1. amorphous SiO2 with 4.1×10¹⁴ OH/cm², bis(tert-butylimido)bis(dimethylamido)molybdenum adsorbed on a full inhibitor layer of bis(dimethylamino)dimethylsilane (bound by SiMe2(NMe2)2 + H* → SiC4H12N* + C2H7N; 2.1 per nm²), less one molecule per cell,, 1.45 nm² supercell: transition-state theory on optB88-vdW//r2SCAN+rVV10 (remark: not checked against measurements; one patch of a glass that a learned potential made; the reference layer relaxed to a lower form; the slab has a lower form; with estimated vibrations) Arrhenius activation energy Ea,des for desorption of the intact molecule, T = 250 °C 1.16 eV, decadic logarithm of the molecular desorption rate constant in s⁻¹ at 150 °C 5.9, decadic logarithm of the molecular desorption rate constant in s⁻¹ at 250 °C 8.6, decadic logarithm of the molecular desorption rate constant in s⁻¹ at 350 °C 10.3
2. clean W(110), bis(ethylcyclopentadienyl)ruthenium adsorbed on a full inhibitor layer of 3-hexyne (bound by hexyne → C6H9* + ½ H2; 3.4 per nm²), 1.48 nm² supercell: transition-state theory on r2SCAN+rVV10 (remark: not checked against measurements; with estimated vibrations) Arrhenius activation energy Ea,des for desorption of the intact molecule, T = 250 °C 0.64 eV, lg(A/s⁻¹) for desorption of the undissociated molecule, T = 250 °C 18.2, decadic logarithm of the molecular desorption rate constant in s⁻¹ at 150 °C 10.6, decadic logarithm of the molecular desorption rate constant in s⁻¹ at 250 °C 12.1, decadic logarithm of the molecular desorption rate constant in s⁻¹ at 350 °C 13.0
3. amorphous HfO2 with 6.7×10¹⁴ OH/cm², bis(ethylcyclopentadienyl)ruthenium adsorbed on a full inhibitor layer of acetic acid (bound by AcOH + OH* → C2H3O2* + H2O; 6.7 per nm²), less one molecule per cell,, 1.19 nm² supercell: transition-state theory on ωB97M-V//r2SCAN+rVV10 (remark: not checked against measurements; one patch of a glass that a learned potential made; with estimated vibrations) Arrhenius activation energy Ea,des for desorption of the intact molecule, T = 250 °C 0.66 eV, decadic logarithm of the molecular desorption rate constant in s⁻¹ at 150 °C 10.4, decadic logarithm of the molecular desorption rate constant in s⁻¹ at 250 °C 11.9, decadic logarithm of the molecular desorption rate constant in s⁻¹ at 350 °C 12.9
4. bare Co(0001), 3-hexyne adsorbed, 0.84 nm² cell: transition-state theory on r2SCAN+rVV10 Arrhenius activation energy Ea,des for desorption of the intact molecule, T = 250 °C 3.12 eV, lg(A/s⁻¹) for desorption of the undissociated molecule, T = 250 °C 18.8, decadic logarithm of the molecular desorption rate constant in s⁻¹ at 150 °C -18.4, decadic logarithm of the molecular desorption rate constant in s⁻¹ at 250 °C -11.2, decadic logarithm of the molecular desorption rate constant in s⁻¹ at 350 °C -6.4, decadic logarithm of the molecular desorption rate constant in s⁻¹ at 450 °C -3.0